Computed values

ScAlGe (Cmcm) / DFT (r2SCAN) / temperature coefficient of resistance (TCR) at 300 K 0.38 % per K / volume resistivity at 77 K 2.4 μΩ·cm / 8 nm wire resistivity at 300 K along the best of three axes 31 μΩ·cm / current-weighted electron mean free path at 300 K 11 nm / Drude scattering time τ at 300 K 14 fs / electronic thermal conductivity from the Wiedemann–Franz law at 300 K 35 W/mK
TmAl (Pbcm) / DFT (r2SCAN) / temperature coefficient of resistance (TCR) at 300 K 0.36 % per K / volume resistivity at 77 K 12 μΩ·cm / 8 nm wire resistivity at 300 K along the best of three axes 58 μΩ·cm / current-weighted electron mean free path at 300 K 4.0 nm / Drude scattering time τ at 300 K 11 fs / electronic thermal conductivity from the Wiedemann–Franz law at 300 K 10 W/mK
Sc$_{2}$SiTe (R$\bar{3}$m) / DFT (r2SCAN) / temperature coefficient of resistance (TCR) at 300 K 0.40 % per K / volume resistivity at 77 K 2.4 μΩ·cm / 8 nm wire resistivity at 300 K along the best of three axes 81 μΩ·cm / current-weighted electron mean free path at 300 K 24 nm / Drude scattering time τ at 300 K 40 fs / electronic thermal conductivity from the Wiedemann–Franz law at 300 K 34 W/mK
MoRh$_{2}$Zn (P4/mmm) / DFT (r2SCAN) / temperature coefficient of resistance (TCR) at 300 K 0.36 % per K / volume resistivity at 77 K 1.8 μΩ·cm / 8 nm wire resistivity at 300 K along the best of three axes 19 μΩ·cm / current-weighted electron mean free path at 300 K 8.1 nm / Drude scattering time τ at 300 K 9.7 fs / electronic thermal conductivity from the Wiedemann–Franz law at 300 K 62 W/mK
MgRh$_{6}$As$_{4}$ (P$\bar{6}$m2) / DFT (r2SCAN) / temperature coefficient of resistance (TCR) at 300 K 0.36 % per K / volume resistivity at 77 K 13 μΩ·cm / 8 nm wire resistivity at 300 K along the best of three axes 99 μΩ·cm / current-weighted electron mean free path at 300 K 3.0 nm / Drude scattering time τ at 300 K 8.5 fs / electronic thermal conductivity from the Wiedemann–Franz law at 300 K 9.4 W/mK
CaBi (P6$_{3}$/mmc) / PBEsol + spin-orbit coupling / temperature coefficient of resistance (TCR) at 300 K 0.35 % per K / volume resistivity at 77 K 3.6 μΩ·cm / 8 nm wire resistivity at 300 K along the best of three axes 8.4 μΩ·cm / current-weighted electron mean free path at 300 K 13 nm / Drude scattering time τ at 300 K 15 fs / electronic thermal conductivity from the Wiedemann–Franz law at 300 K 41 W/mK
Sc$_{3}$Zr$_{3}$IrTe$_{2}$ (P$\bar{6}$2m) / PBEsol + spin-orbit coupling / temperature coefficient of resistance (TCR) at 300 K 0.35 % per K / volume resistivity at 77 K 17 μΩ·cm / 8 nm wire resistivity at 300 K along the best of three axes 52 μΩ·cm / current-weighted electron mean free path at 300 K 2.4 nm / Drude scattering time τ at 300 K 7.0 fs / electronic thermal conductivity from the Wiedemann–Franz law at 300 K 8.1 W/mK
Zr$_{6}$GaBi$_{2}$ (P$\bar{6}$2m) / PBEsol + spin-orbit coupling / temperature coefficient of resistance (TCR) at 300 K 0.36 % per K / volume resistivity at 77 K 7.9 μΩ·cm / 8 nm wire resistivity at 300 K along the best of three axes 36 μΩ·cm / current-weighted electron mean free path at 300 K 8.4 nm / Drude scattering time τ at 300 K 25 fs / electronic thermal conductivity from the Wiedemann–Franz law at 300 K 15 W/mK
In$_{3}$Te$_{4}$ (R$\bar{3}$m) / PBEsol + spin-orbit coupling / temperature coefficient of resistance (TCR) at 300 K 0.34 % per K / volume resistivity at 77 K 12 μΩ·cm / 8 nm wire resistivity at 300 K along the best of three axes 78 μΩ·cm / current-weighted electron mean free path at 300 K 7.6 nm / Drude scattering time τ at 300 K 8.7 fs / electronic thermal conductivity from the Wiedemann–Franz law at 300 K 14 W/mK
SrPdCd$_{2}$ (Cmcm) / DFT (r2SCAN) / temperature coefficient of resistance (TCR) at 300 K 0.34 % per K / volume resistivity at 77 K 4.8 μΩ·cm / 8 nm wire resistivity at 300 K along the best of three axes 27 μΩ·cm / current-weighted electron mean free path at 300 K 8.3 nm / Drude scattering time τ at 300 K 10 fs / electronic thermal conductivity from the Wiedemann–Franz law at 300 K 33 W/mK
L12-ordered CuAu$_{3}$ / DFT (r2SCAN) / temperature coefficient of resistance (TCR) at 300 K 0.34 % per K / volume resistivity at 77 K 1.1 μΩ·cm / 8 nm wire resistivity at 300 K along the best of three axes 18 μΩ·cm / current-weighted electron mean free path at 300 K 23 nm / Drude scattering time τ at 300 K 18 fs / electronic thermal conductivity from the Wiedemann–Franz law at 300 K 150 W/mK
Ir$_{4}$SiP (P4/mmm) / DFT (r2SCAN) / temperature coefficient of resistance (TCR) at 300 K 0.37 % per K / volume resistivity at 77 K 1.1 μΩ·cm / 8 nm wire resistivity at 300 K along the best of three axes 14 μΩ·cm / current-weighted electron mean free path at 300 K 11 nm / Drude scattering time τ at 300 K 10 fs / electronic thermal conductivity from the Wiedemann–Franz law at 300 K 110 W/mK